Simulation summary

Calculations on orthorhombic C2H5Li2NO6S (Pna2_1, no. 33) with r2SCAN+rVV10 yield a shear modulus of 16.3 GPa, a Young's modulus of 42.5 GPa, a Poisson ratio of 0.31, a density of 2.03 g/cm³, a hydrostatic bulk modulus of 36.5 GPa and a universal anisotropy index of 0.37.

With r2SCAN+rVV10, we obtain for triclinic C14H18Br2N2Pd (P-1, no. 2) a shear modulus of 6.1 GPa, a Young's modulus of 15.7 GPa, a Poisson ratio of 0.29, a density of 2.17 g/cm³, a hydrostatic bulk modulus of 11.3 GPa and a universal anisotropy index of 3.1.

With r2SCAN meta-GGA, we obtain for cubic AlAgScY (F-43m, no. 216) a shear modulus of 35.6 GPa, a Young's modulus of 92.5 GPa, a Poisson ratio of 0.30, a density of 5.06 g/cm³, a hydrostatic bulk modulus of 76.3 GPa and a universal anisotropy index of 0.64.

With r2SCAN meta-GGA, we obtain for monoclinic Cu3LaP2 (C2/m, no. 12) a shear modulus of 36.1 GPa, a Young's modulus of 95.5 GPa, a Poisson ratio of 0.32, a density of 6.60 g/cm³, a hydrostatic bulk modulus of 85.3 GPa and a universal anisotropy index of 3.3.

Calculations on monoclinic Co6Fe (C2/m, no. 12) with r2SCAN meta-GGA yield a shear modulus of 110 GPa, a Young's modulus of 279 GPa, a Poisson ratio of 0.27, a density of 8.76 g/cm³, a hydrostatic bulk modulus of 204 GPa and a universal anisotropy index of 1.0.

Calculations on orthorhombic Bi6Ca4O13 (Amm2, no. 38) with r2SCAN meta-GGA yield a shear modulus of 29.0 GPa, a Young's modulus of 75.6 GPa, a Poisson ratio of 0.30, a density of 7.19 g/cm³, a hydrostatic bulk modulus of 62.5 GPa and a universal anisotropy index of 0.89.

With r2SCAN meta-GGA, we obtain for rhombohedral Pd6La2Ge (R-3m, no. 166) a shear modulus of 35.9 GPa, a Young's modulus of 98.1 GPa, a Poisson ratio of 0.37, a density of 9.58 g/cm³, a hydrostatic bulk modulus of 121 GPa and a universal anisotropy index of 0.14.

With r2SCAN meta-GGA, we obtain for orthorhombic Ca4N2Se (Cmcm, no. 63) a shear modulus of 39.4 GPa, a Young's modulus of 99.1 GPa, a Poisson ratio of 0.26, a density of 3.22 g/cm³, a hydrostatic bulk modulus of 67.7 GPa and a universal anisotropy index of 0.21.